| Formula | Space group | Case | Theory | Remark | Result |
|---|---|---|---|---|---|
| KCu₂Se₂ | I4/mmm | r2SCAN-optimized geometry | LAK | - | ballistic conductance per area (across the (001) plane) 0.125 ×10¹⁵ S/m²; ballistic conductance per area (across the (100) plane) 0.375 ×10¹⁵ S/m²; ballistic conductance per area (across the (110) plane) 0.375 ×10¹⁵ S/m²; ballistic conductance per area (across the (101) plane) 0.365 ×10¹⁵ S/m²; ballistic conductance per area (across the (111) plane) 0.369 ×10¹⁵ S/m² |
| amorphous Al2O3 with 7.2 OH per nm² | - | reaction O-H* + Ru(EtCp)2 → O-Ru(EtCp)* + EtCpH (Ru(EtCp)2 = bis(ethylcyclopentadienyl)ruthenium), 1.11 nm² cell, gas at 10 Pa | transition-state theory on HSE06-D3(BJ)//r²SCAN+rVV10 | r2SCAN+rVV10 missed its lab check on sticking probabilities; includes a surface proton's move; one patch of a glass that a learned potential made; the slab has a lower form | Arrhenius activation energy of the reaction from the adsorbed state (250 °C) 2.19 eV; log10 of the rate constant of the reaction from the adsorbed state in s⁻¹ (250 °C) -9.6 |
| interstitial F in a non-crystalline In-Ga-Zn mixed oxide (In:Ga:Zn = 3:1:1 by moles of metal) | - | site occupied as fluoride at defect charge -1, F shared by two In cations 2.15 and 2.27 Å away, electron chemical potential at the CBM, ½F₂ reference state | hybrid DFT (HSE06) | a learned potential made the glass; not checked against measurements; one site in one model | formation energy (charge -1) -3.13 eV |
| SiH2(NMe2)2 adsorbed on α-quartz SiO2(0001) with 9.7 geminal silanols per nm² | - | adsorbed without dissociation, 0.70/nm² | r²SCAN+rVV10 | - | net Bader charge on the adsorbate 0.11 e; vacuum level shift on adsorption -0.57 eV |
| gas-phase ligand exchange via proton transfer Al(CH₃)₃ + HN(CH₃)₂ → Al(N(CH₃)₂)(CH₃)₂ + CH₄ | - | - | ωB97X-D3(BJ) | - | Al-N distance (new bond in the first product) 1.78 Å; Al-N Mayer bond order (new bond in the first product) 1.14; Hirshfeld charge on the Al in the first product 0.57 e; H-C distance (new bond in the second product) 1.10 Å; H-C Mayer bond order (new bond in the second product) 1.00 |
| O at the asymmetric 82° grain boundary (-1 3 -2)/(-1 0 1) in C54 TiSi2 | - | lowest arrangement found, 4.97 solute atoms per nm², with a the shortest axis and c the longest | DFT (r2SCAN) | not checked against measurements; the solute changed the boundary's structure; a lower structure may exist | segregation energy from its most stable site in bulk TiSi2 (negative if bound) (mean per solute atom) -2.07 eV |
| Ga-doped Si₃Ge (P-4m2, 1.04% of Si sites substituted, 3.8×10²⁰ cm⁻³) | - | ordered alloy, periodic array of neutral dopants, site beside 2 Si and 2 Ge, at the undoped r2SCAN lattice, site symmetry mm2, no spin-orbit coupling | TASK on r²SCAN geometries | the same calculation in HSE06 missed its lab check; another form is close in energy, and other methods may prefer it | optical effective mass along c (undoped host with as many holes in rigid bands) 0.293 m_e; optical effective mass perpendicular to c (undoped host with as many holes in rigid bands) 0.296 m_e |
| the reaction Mo(C2H4)F5* → MoF5* + C2H4* on Mo(110) | - | - | harmonic transition-state theory on rev-vdW-DF2 | this method missed its lab check on barriers | log10 of the forward rate constant in s⁻¹ (200 °C) 12.0; log10 of the forward rate constant in s⁻¹ (300 °C) 12.2; log10 of the forward rate constant in s⁻¹ (400 °C) 12.3; log10 of the backward rate constant in s⁻¹ (300 °C, per site at unit coverages) -0.1 |